First-principles data

CdPb3S4 in Pm-3m by PBEsol → average volume per atom 24.3 Å3/atom
Li2Sr2PAs in P-6m2 by PBEsol → hole effective mass m_h* harmonically averaged over directions 0.238 m_e, G_VRH 36.89 GPa, modulus of elasticity (Hill average) 86.97 GPa, elastic stiffness c11 103.9 GPa, elastic stiffness c12 20.31 GPa
PbBrI in No. 166 by r2SCAN+D3(BJ) → average volume per atom 39.2 Å3/atom
Cs2HgCl in No. 63 by PBEsol → ΔE_f -1.09 eV/atom
LiScCuAl in No. 216 by PBEsol → DOS near E_F (about ±0.2 eV) 0.122 states/eV per atom, G_VRH 67.92 GPa, modulus of elasticity (Hill average) 161.3 GPa, elastic stiffness c11 150.2 GPa, elastic stiffness c12 54.01 GPa, elastic stiffness c44 85.57 GPa
B7NP6 in No. 119, -2.4% uniaxial strain along [001] by B3PW91 → computed bandgap 1.71 eV
Zr4PdAu in No. 97, on the lattice of Zr4PdCu by r2SCAN+SOC → DOS near E_F (about ±0.2 eV) 0.910 states/eV per atom
CdHg3Se2STe in No. 8 by HSE06 → computed bandgap 0.26 eV
Cs4SnPb3Sb4 in No. 156 by PET-MAD-S 1.6 (machine-learned potential) → B_0 20 GPa
BaPdO3 in No. 12 by OFR2 → average volume per atom 14.6 Å3/atom
Ca6Se3TeS2 in No. 12 by PET-OMAD-S (machine-learned potential) → lowest zone-centre optic mode frequency (negative when imaginary) 67.31 cm^-1
KScO2 in No. 194 by r2SCAN+D3(BJ)-ATM → ε_s 14.7
InGaSeTe in No. 156, -1.5% biaxial strain in the (0001) plane, other dimensions held by r2SCAN+D4+SOC → total energy per atom referenced to zero strain 3.984 meV atom⁻¹, avg. in-plane stress (+ = tension) -1.456 GPa
CsRbTe in F-43m by LDA → average ε_∞ 3.623, long-wavelength index of refraction (isotropic average) 1.903, extraordinary minus ordinary refractive index 0.000
Nb2V3Al in No. 166, +2.4% biaxial strain in the (11-20) plane, other dimensions held by PET-OMAD-S (machine-learned potential) → lowest zone-centre optic mode frequency (negative when imaginary) 117.5 cm^-1
Nb3W3Mo3MnFe2 in Imm2 by PBEsol → ΔE_f 0.01 eV/atom
SnSi2 in No. 119, at 4 GPa by LDA → average volume per atom 23.1 Å3/atom
Rb2KInBr4 in No. 10, -1% uniaxial strain along [001] by PBEsol → ε_s 9.9
SrPtSe6 in P-1 by r2SCAN → computed bandgap 0.87 eV
RbIrF6 in R-3m by SCAN+rVV10 → largest local spin magnetic moment μ_spin 0.061 Bohr magnetons
CdPbTeO6 in No. 149 by SevenNet-l3i5 (machine-learned potential) → ΔE_f -0.97 eV/atom
B19 WIr in No. 51, +1.5% biaxial strain in the (100) plane, other dimensions held by PBEsol → DOS near E_F (about ±0.2 eV) 0.640 states/eV per atom, average band velocity magnitude at E_F 5.577 10⁵ m/s, total energy per atom referenced to zero strain 16.77 meV atom⁻¹, avg. in-plane stress (+ = tension) 11.69 GPa
ScBiSb2Se2Te4 in No. 6, +1% biaxial strain in the (010) plane by r2SCAN+D3(BJ) → longest Bi–neighbour distance in the first coordination sphere 3.256 Å, strain component in the direction normal to (010) -0.395 %
GeSnS2 in Amm2 by r2SCAN+rVV10 → ΔE_f -0.40 eV/atom
Li2Ga2S3Se in No. 5, +4.5% shear strain between [001] and [010] by optB88-vdW → computed minimum vertical band gap 2.500 eV
HfSeTe in No. 164 by r2SCAN+rVV10 (remark: without LO-TO splitting) → maximum zone-center phonon frequency (no LO-TO splitting) 215 cm^-1
Y2ZnGeO6 in No. 148 by HSE06 → average volume per atom 11.2 Å3/atom
BeZnCd2Se4 in No. 111 by PBEsol → B_0 61 GPa
Mg2B in P-3m1 by HSE06 → ΔE_f -0.04 eV/atom
CsKIn2O2 in Cm by DSH → computed bandgap 1.71 eV
CsTlIn2Cl4 in No. 10 by r2SCAN+rVV10 → ΔE_f -1.31 eV/atom
MgGe2 in R-3m by PBEsol → average volume per atom 20.7 Å3/atom